Calculated properties

clean GaAs(110), surface As atom (bonded to 3 Ga, and to F of the adsorbate; 0.4 Å below the adsorbate-free surface's top heavy atom) beside reacted F2 (split into F (on As) and F (on Ga)), θ = 0.74 nm⁻² by HSE06 ΔSCF on r2SCAN+rVV10 geometries (remark: its lab check passed, but had no case like this; other products may be lower) → binding energy offset of the arsenic 3d5/2 photoemission peak from the substrate's own peak 1.41 eV
reaction Si2H6* → 2 SiH3* on Ni/Si-terminated NiSi(111) precovered with 0.6 iPr-dad per nm², 1.54 nm² cell, iPr-dad: 1,4-diisopropyl-1,4-diazabutadiene by optB88-vdW//rev-vdW-DF2 (remark: the same calculation in rev-vdW-DF2 missed its lab check on clean surfaces' barriers; the clean surface's value is doubtful; the clean surface's cell may differ in width) → ΔETS relative to the clean surface (gas-phase reference for both) -0.14 eV
amorphous In-Zn-O with In:Zn = 1:2, In atom (bonded to 4 O; to 5 O without the defect; 3.43 Å from the defect) at interstitial H (charge +1; as a hydroxyl; nearest metals Zn at 2.2 Å, In at 2.5 Å, In at 2.7 Å, Zn at 2.8 Å and Zn at 2.9 Å) by LAK on r2SCAN geometries (remark: such values missed their lab check, which had only other elements; a learned potential made the glass) → ¹¹⁵In quadrupolar coupling constant C_Q 250 MHz
4H-SiC, Al_C center, C_h site, net magnetic moment 2 μB when the charge is +1 and 1 μB when it is 0 by HSE06 (remark: the same atoms are lower as another defect; the spin is unsure; such values missed their lab check) → emission linewidth at 0 K for electron capture by the +1 charge state 0.37 eV, FWHM at 0 K of the luminescence from hole capture by a centre of charge 0 0.38 eV
CH3CH(CH2)CH3 ligand dissociation Al(CH3CH(CH2)CH3)3* → Al(CH3CH(CH2)CH3)2* + CH3CH(CH2)CH3* on the Al/Ni-terminated (110) surface of NiAl at a CH2CHCH2 precoverage of 1.8 nm⁻², A = 1.64 nm² by harmonic transition-state theory on RPBE//rev-vdW-DF2 (remark: the barrier may be too high, as the path starts above the reactants' lowest state; the saddle has no imaginary mode on a rigid slab; the layer rearranges into a higher form than its reference, and a lower one may exist; may be too fast, as any rise to the separated fragments isn't counted; the reactant is unbound in this method, so this means little) → lg(k_fwd/s⁻¹) at 200 °C 4.5, lg(k_fwd/s⁻¹) at 300 °C 5.8, lg(k_fwd/s⁻¹) at 400 °C 6.6
vapor-phase ligand metathesis of PtF6 with SiH2Cl2 giving PtClF5 and SiH2ClF by transition-state theory with Eckart tunneling on PW6B95-D3(BJ)//ωB97X-D3(BJ) (remark: not checked against measurements; in ωB97M-V at 300 °C it's limited by collisions, so only an upper bound; a lower saddle may exist; overstated, as the saddle lies below the reactants; strong spin-orbit coupling is left out) → log10 k_HPL at 100 °C (k in cm³/molecule/s) -9.6, log10 k_HPL at 200 °C (k in cm³/molecule/s) -9.5, log10 k_HPL at 300 °C (k in cm³/molecule/s) -9.5, log10 k_HPL at 400 °C (k in cm³/molecule/s) -9.7
cubic W (space group Im-3m), randomly placed Ar atoms on W sites, concentration of 6.0 per 100 host sites by r2SCAN on PBEsol geometries → rough proportion of the projected density of states (PDOS) at the Fermi energy due to tungsten 97 %, rough proportion of the projected density of states (PDOS) at the Fermi energy due to argon 3 %
cubic GaP, O_P center, charge 0, C3v symmetry, atom: the defect's O, with 3 Ga as neighbours by r2SCAN → Einstein frequency along the stiffest axis (all other atoms fixed) 387 cm⁻¹, middle principal Einstein frequency of the atom with the rest of the lattice held fixed 386 cm⁻¹, Einstein wavenumber along the softest principal axis (all other atoms fixed) 197 cm⁻¹
initially clean Cu(110) surface with Cl at a coverage of 8.4 × 10¹⁴ cm⁻², recoil ejection of Cl from the surface, T = 0 K, cell area A = 0.72 nm², E_recoil = 3.584 eV, outward and ⊥ surface, Cl bound to 3 substrate Cu atoms, height −0.41 Å relative to the topmost atom, single trajectory by r2SCAN molecular dynamics → upward displacement of the Cl atom at 13.51 fs 0.58 Å, upward displacement of the Cl atom at 25.26 fs 1.02 Å, upward displacement of the Cl atom at 42.09 fs 1.55 Å, upward displacement of the Cl atom at 63.18 fs 2.08 Å, upward displacement of the Cl atom at 84.67 fs 2.51 Å
inward diffusion of F at the Ir(111) surface, the most weakly bound atom of an adsorbed layer of 5.2 F atoms/nm² (3 per cell), with the others left on the surface, from its most stable site on the surface to that 2.15 to 4.3 Å deep by r2SCAN+rVV10 + harmonic transition-state theory on rescaled rev-vdW-DF2 geometries and vibrations (remark: not checked against measurements; metastable, as a structure with another adatom moved lies lower; rough, as the saddle is mainly a motion of other atoms; the saddle leads to a state with a displaced host atom; the saddle leads to a state with another adatom moved) → base-10 logarithm of the rate constant in s⁻¹ at 200 °C -57.9, base-10 logarithm of the rate constant in s⁻¹ at 300 °C -45.6, base-10 logarithm of the rate constant in s⁻¹ at 400 °C -37.0
GaP (F-43m) at a substitutional Zn doping level of 3.9×10²⁰ cm⁻³ (Ga-site dopant fraction x = 1.56%), without spin-orbit coupling, periodic arrangement of neutral dopant atoms, undoped bulk r2SCAN cell dimensions by r2SCAN (remark: not checked against measurements) → free-hole-to-acceptor ratio p/NA 1
CH4 on Co(0001) with every fcc hollow filled by H, molecular adsorbate, areal density 1.19 nm⁻² by r2SCAN+rVV10 → nearest nonbonded approach of adsorbate H to surface Co 3.45 Å, largest change in C-H bond length on adsorption 0.002 Å